At the r²SCAN level, an O atom (neighbours Zn at 2.10 Å (which has 4 O), In at 2.15 Å (6 O), In at 2.18 Å (6 O), In at 2.32 Å (6 O); 2.55 Å from the defect) at interstitial H (charge -1; as H on metal; nearest metals Zn at 1.8 Å, In at 2.0 Å, Zn at 2.1 Å, Ga at 3.1 Å and Ga at 3.4 Å) in amorphous InGaZnO₄ cooled from the melt at 3 K/ps (remark: such values missed their lab check; a learned potential made the glass; usually not the lowest form at this charge; includes a lasting rearrangement of the glass) shows a quadrupole coupling C_Q of ¹⁷O of 2.01 MHz and a field-gradient asymmetry η of 0.70.